Simulation summary

| crystal | case | method | remark | O-N bond length [Å] | highest local vibrational mode frequency of the defect (harmonic, frozen host) [1/cm] | Bader effective charge of that O [e] | Bader effective charge of that N [e] |
|---|---|---|---|---|---|---|---|
| substitutional N on the O site in amorphous In-Ga-O (In:Ga = 3:1) | charge +1, as N bonded to an O, with O bonded to Ga at 2.10 Å, In at 2.19 Å, and N bonded to Ga at 1.89 Å, Ga at 1.96 Å, In at 2.17 Å | r²SCAN | a learned potential made the glass | 1.462 | 916 | -0.83 | -0.92 |
| nitrogen incorporated in place of oxygen in an amorphous oxide of In, Ga and Zn in the atomic ratio 5:1:6 | charge +1, as N bonded to an O, with O bonded to Zn at 2.03 Å, In at 2.23 Å, and N bonded to Zn at 1.98 Å, In at 2.16 Å, In at 2.21 Å | r²SCAN | a learned potential made the glass | 1.510 | 783 | -0.88 | -0.85 |
| nitrogen incorporated in place of oxygen in an amorphous oxide of In, Ga and Zn in the atomic ratio 2:1:3 | charge +1, as N bonded to an O, with O bonded to Zn at 2.07 Å, In at 2.15 Å, Zn at 2.34 Å, and N bonded to Ga at 1.91 Å, Zn at 1.97 Å, Zn at 2.04 Å | r²SCAN | a learned potential made the glass | 1.567 | 696 | -0.88 | -0.92 |
| nitrogen incorporated in place of oxygen in an amorphous oxide of In, Ga and Zn in the atomic ratio 4:2:3 | charge +1, as N bonded to an O, with O bonded to Ga at 1.96 Å, Zn at 1.97 Å, Ga at 2.35 Å, and N bonded to Ga at 1.90 Å, In at 2.16 Å, In at 2.36 Å, Zn at 2.49 Å | r²SCAN | a learned potential made the glass | 1.576 | 718 | -0.92 | -0.93 |
| N on O's site in amorphous In-Ga-Zn oxide (In:Ga:Zn = 4:1:1) | charge +1, as N bonded to an O, with O bonded to In at 2.19 Å, In at 2.26 Å, In at 2.35 Å, and N bonded to In at 2.17 Å, In at 2.23 Å, In at 2.23 Å | r²SCAN | a learned potential made the glass | 1.561 | 708 | -0.91 | -0.87 |
| nitrogen incorporated in place of oxygen in an amorphous oxide of In, Ga and Zn in the atomic ratio 1:3:2 | charge +1, as N bonded to an O, with O bonded to Zn at 1.99 Å, Ga at 2.04 Å, and N bonded to Ga at 1.88 Å, Zn at 1.96 Å, Zn at 1.97 Å | r²SCAN | a learned potential made the glass | 1.496 | 856 | -0.90 | -0.91 |
| nitrogen incorporated in place of oxygen in an amorphous oxide of In, Ga and Zn in the atomic ratio 2:1:1 | charge +1, as N bonded to an O, with O bonded to Ga at 1.94 Å, Zn at 2.00 Å, In at 2.32 Å, and N bonded to Ga at 1.91 Å, In at 2.05 Å | r²SCAN | a learned potential made the glass | 1.541 | 761 | -0.94 | -0.83 |
| N on O's site in amorphous InGaZnO4 | charge +1, as N bonded to an O, with O bonded to Ga at 1.89 Å, In at 2.20 Å, and N bonded to Zn at 1.95 Å, In at 2.13 Å | r²SCAN | a learned potential made the glass; the holes would rather be in the valence band | 1.557 | 681 | -0.93 | -0.86 |
| N on O's site in amorphous In-Ga-Zn oxide (In:Ga:Zn = 1:1:2) | charge +1, as N bonded to an O, with O bonded to Zn at 2.22 Å, In at 2.23 Å, In at 2.35 Å, and N bonded to Ga at 1.85 Å, Ga at 1.94 Å, Zn at 1.97 Å | r²SCAN | a learned potential made the glass | 1.524 | 836 | -0.88 | -0.96 |
| substitutional N on the O site in amorphous In-Zn-O (In:Zn = 1:5) | charge +1, as N bonded to an O, with O bonded to Zn at 2.07 Å, In at 2.16 Å, and N bonded to Zn at 1.88 Å, Zn at 1.94 Å, Zn at 1.97 Å | r²SCAN | a learned potential made the glass | 1.518 | 767 | -0.87 | -0.87 |
| nitrogen incorporated in place of oxygen in an amorphous oxide of In, Ga and Zn in the atomic ratio 2:3:1 | charge +1, as N bonded to an O, with O bonded to Zn at 1.99 Å, In at 2.13 Å, and N bonded to Ga at 1.96 Å, In at 2.19 Å, In at 2.26 Å | r²SCAN | a learned potential made the glass | 1.467 | 908 | -0.85 | -0.89 |
| N on O's site in amorphous In-Ga-Zn oxide (In:Ga:Zn = 3:2:1) | charge +1, as N bonded to an O, with O bonded to In at 2.11 Å, In at 2.26 Å, In at 2.35 Å, and N bonded to In at 2.11 Å, In at 2.11 Å, In at 2.20 Å | r²SCAN | a learned potential made the glass | 1.546 | 764 | -0.93 | -0.85 |
| nitrogen incorporated in place of oxygen in an amorphous oxide of In, Ga and Zn in the atomic ratio 1:4:1 | charge +1, as N bonded to an O, with O bonded to Ga at 1.94 Å, Ga at 2.24 Å, In at 2.25 Å, and N bonded to Ga at 1.87 Å, Ga at 1.91 Å | r²SCAN | a learned potential made the glass | 1.553 | 796 | -0.96 | -0.95 |
| substitutional N on the O site in amorphous Ga-Zn-O (Ga:Zn = 1:5) | charge +1, as N bonded to an O, with O bonded to Zn at 1.96 Å, Zn at 2.02 Å, and N bonded to Ga at 1.89 Å, Ga at 1.90 Å, Zn at 2.20 Å | r²SCAN | a learned potential made the glass; the holes would rather be in the valence band | 1.548 | 801 | -0.89 | -0.97 |